{"formula": "tetragonal BaMg2AgGe (barium magnesium silver germanide)", "sg": "I4mm", "case": "Sn replacing Ge, sublattice concentration 1/5", "xc": "PBEsol", "energy of substitution [eV]": 0.0}
{"formula": "HfZr2Co", "sg": "Cmc21", "xc": "LDA", "DOS near E_F (about ±0.4 eV) [states/eV per atom]": 1.215}
{"formula": "KGeF3", "case": "slab cut parallel to the (100) plane, thickness ≈ 14 Å, indices referred to the ordered cell, Na substituted for the outermost K", "xc": "r2SCAN", "electron affinity χ [eV]": 2.3}
{"formula": "monoclinic CaGe4O9", "sg": "C2", "xc": "PBEsol", "formation energy per atom [eV atom⁻¹]": -2.0}
{"formula": "monoclinic Ge7Si3C6", "sg": "Cm", "xc": "GFN1-xTB (tight binding)", "remark": "doubtful: this method may have relaxed the cell to another structure than the given one", "DOS near E_F (about ±0.4 eV) [states/eV per atom]": 0.201}
{"formula": "monoclinic Pb2TeO5", "sg": "C2/m", "xc": "GW (G₀W₀@PBE)", "calculated band gap E_g [eV]": 3.4}
{"formula": "Mg6Ir2Rh", "case": "(0001) film, about 8 Å thick (on the ordered crystal's own axes), with In for the outermost Mg", "xc": "r2SCAN", "DOS near E_F (about ±0.2 eV) [states/eV per atom]": 0.247}
{"formula": "tetragonal intermetallic TaAu2Cu", "sg": "P4mm", "xc": "PBEsol", "lowest ω_opt(Γ) (< 0 if imaginary) [1/cm]": 67.91}
{"formula": "Hf2Ti2Se7Te", "sg": "Pm", "case": "sheet, 2 layers", "xc": "LDA", "remark": "doubtful", "work function φ [eV]": 5.5}
{"formula": "tetragonal intermetallic Fe4CoPd2Ni(110)", "sg": "P4mm", "case": "film 7.5 angstroms in thickness", "xc": "PBEsol", "work function φ [eV]": 4.7}
{"formula": "tetragonal intermetallic Hf2Rh2In(100)", "sg": "P4/mbm", "case": "film 11.3 angstroms in thickness", "xc": "PBEsol", "surface energy γ [J m-2]": 1.9}
{"formula": "Zr4InSiC2", "sg": "P-6m2", "xc": "r²SCAN+D3(BJ)", "average volume per atom [Å^3/atom]": 17}
{"formula": "tetragonal Sc2As (scandium arsenide)", "sg": "P4/nmm", "case": "(001)-oriented surface, film 14.8 angstroms in thickness", "xc": "r²SCAN+D3(BJ)-ATM", "DOS near E_F (about ±0.2 eV) [states/eV per atom]": 0.890}
{"formula": "Ca2ScO3 (calcium scandium oxide)", "case": "slab cut parallel to the (001) plane, approximately 10 Å thick, {110} in cubic notation, with strontium replacing the outermost calcium", "xc": "PBEsol", "work function φ [eV]": 3.1}
{"formula": "laurionite-type HPbOI(010)", "case": "film 8.3 angstroms in thickness", "xc": "r²SCAN+rVV10", "valence band maximum below the vacuum level [eV]": 5.5}
{"formula": "Sn2HfZrS6", "sg": "Pmc21", "xc": "PET-OMAD-S (machine-learned potential)", "transverse elastic wave velocity in the polycrystal [km/s]": 1.915, "Debye temperature (elastic) [K]": 222.1}
{"formula": "triclinic NaSO4(001)", "sg": "P-1", "case": "film 5.8 angstroms in thickness", "xc": "HISS", "calculated minimum direct band gap [eV]": 7.945}
{"formula": "tetragonal intermetallic RuCu2Al3", "sg": "P4/mmm", "case": "neutral Ru monovacancy, simulation box of 24 atoms", "xc": "optB88-vdW", "remark": "doubtful", "DOS near E_F (about ±0.4 eV) [states/eV per atom]": 0.282}
{"formula": "NaHg", "sg": "Cmcm", "case": "(001) surface, 10.3 Å film", "xc": "PBEsol", "surface energy γ [J m-2]": 0.3}
{"formula": "tetragonal GdAu2Si2 (gadolinium gold silicide)", "sg": "P4/nmm", "xc": "PBEsol", "a [Å]": 4.260, "unit-cell parameter c [Å]": 10.15}
{"formula": "monoclinic SrPb2Te3 (strontium lead telluride)", "sg": "C2/m", "case": "Sn replacing Pb, sublattice concentration 1/10", "xc": "HSE06", "energy of substitution [eV]": 0.5}
{"formula": "cubic intermetallic CoCu2(111)", "sg": "Fm-3m", "case": "film 12.5 angstroms in thickness", "xc": "PBEsol", "DOS near E_F (about ±0.2 eV) [states/eV per atom]": 1.630, "electron spin polarization in an energy window around E_F [%]": -79.13, "largest atomic spin magnetic moment [μ_B]": 1.543}
{"formula": "monoclinic Sc7AlN8 (scandium aluminum nitride)", "sg": "P2/m", "case": "O replacing N (site 3 of 4), sublattice concentration 1/16", "xc": "HSE06", "remark": "doubtful: it includes the strain energy of another functional's geometry", "energy of substitution [eV]": -2.9}
{"formula": "tetragonal intermetallic TaNb5Ir2", "sg": "P-4m2", "case": "neutral antisite Ir on the Ta sublattice, 32-atom supercell, elemental reference states", "xc": "PET-MAD-S 1.6 (machine-learned potential)", "formation enthalpy [eV]": -0.5}
{"formula": "tetragonal RuCo2Ni2Si10 (ruthenium cobalt nickel silicide)", "sg": "I4/mmm", "xc": "HSE06", "DOS near E_F (about ±0.4 eV) [states/eV per atom]": 0.233, "shear modulus (VRH average) [GPa]": 68.21, "Hill-averaged Young's modulus [GPa]": 182.8, "c11 [GPa]": 284.5, "c12 [GPa]": 109.9, "c13 [GPa]": 167.3}
{"formula": "Pb3S2I2", "case": "slab cut parallel to the (110) plane, thickness ≈ 12 Å, indices referred to the ordered cell", "xc": "PBEsol", "a [Å]": 7.246, "b-axis length [Å]": 8.175, "mean nearest-neighbour distance [Å]": 2.829, "geometric thickness (center to center of the outermost atoms) [Å]": 10.62}
{"formula": "monoclinic KHfO3 (potassium hafnium oxide)", "sg": "C2/c", "xc": "rMS-RPBEl", "conduction-band effective mass [m₀]": 3.01}
{"formula": "orthorhombic Sr2HgP2 (strontium mercury phosphide)", "sg": "Cmc21", "case": "Na replacing Sr (5-fold site), 25% Na doping", "xc": "r2SCAN", "remark": "doubtful", "b-axis length [Å]": 16.72}
{"formula": "rhombohedral Sn3S4Se2", "sg": "R3", "case": "two-dimensional (2D) nanosheet, 3 monolayers", "xc": "LAK", "conduction-band effective mass [m₀]": 0.37}
{"formula": "Y3Pd2Ga", "sg": "P4/mmm", "xc": "optPBE-vdW", "DOS near E_F (about ±0.4 eV) [states/eV per atom]": 0.622}
{"formula": "Co2Al5", "sg": "P63/mmc", "case": "Fe substituting for Co (6-fold site), 1 in 8", "xc": "OFR2", "DOS near E_F (about ±0.4 eV) [states/eV per atom]": 0.377}
{"formula": "HgBiAs", "sg": "P3m1", "case": "(11-20) surface, 10.2 Å film", "xc": "PBEsol", "surface energy γ [J m-2]": 0.4}